With r2SCAN+rVV10, we obtain for Ta3NiSe [P4/nmm] a net moment of 0.00 μB/atom.

Calculations on monoclinic Ga₅O₆ [P2₁/m] with r²SCAN yield a net moment of 0.00 μB/atom.

With r²SCAN, we obtain for monoclinic LiYSiSe₄ [P2₁] a net moment of 0.00 μB/atom.

Calculations on monoclinic HfRh₂B₂ [Cc] with r²SCAN yield a net moment of 0.00 μB/atom.